{"compound": "RbUO3", "space_group": "Pm-3m", "system": "Na substituting for Rb, 1 in 8", "method": "r2SCAN", "cell spin magnetic moment [μB]": 8, "maximum atom-resolved spin moment [μB]": 1.084}
{"compound": "TiGeSe6", "space_group": "P-1", "system": "Y substituting for Ti, 1 in 4", "method": "r²SCAN+D3(BJ)-ATM", "cell spin magnetic moment [μB]": 0.995, "maximum atom-resolved spin moment [μB]": 0.158}
{"compound": "β-bismuth tantalate", "system": "Rh on the Ta site (Rh_Ta) (site 1 of 2), 1 in 4", "method": "PBEsol", "remark": "doubtful: the moment doesn't fit the electron count, so bands are partly filled on this k-mesh", "cell spin magnetic moment [μB]": 1.834, "maximum atom-resolved spin moment [μB]": 0.612}
{"compound": "cesium strontium fluoride", "space_group": "#127", "system": "neutral antisite Cs on the Sr sublattice (Cs_Sr), 40-atom cell", "method": "BLYP", "cell spin magnetic moment [μB]": 1, "maximum atom-resolved spin moment [μB]": 0.166}
{"compound": "chalcopyrite CuBSe₂", "system": "Zr on the Cu site (Zr_Cu), 1 in 8", "method": "PBEsol", "cell spin magnetic moment [μB]": 1.076, "maximum atom-resolved spin moment [μB]": 0.435}
{"compound": "kyanite (Al₂SiO₅)", "system": "Au on the Al site (Au_Al) (site 4 of 4), 1 in 8", "method": "r2SCAN", "cell spin magnetic moment [μB]": 2, "maximum atom-resolved spin moment [μB]": 0.969}
{"compound": "In₂Ga₄P₅As", "space_group": "#156", "system": "Pb on the Ga site (Pb_Ga) (site 2 of 4), 1 in 16", "method": "r²SCAN+rVV10", "remark": "doubtful: the moment doesn't fit the electron count, so bands are partly filled on this k-mesh", "cell spin magnetic moment [μB]": 0.696, "maximum atom-resolved spin moment [μB]": 0.077}
{"compound": "Ba₄NiSbO₈", "space_group": "#65", "system": "neutral Ba self-interstitial (Baᵢ), 28-atom cell", "method": "r2SCAN", "cell spin magnetic moment [μB]": 4, "maximum atom-resolved spin moment [μB]": 1.649}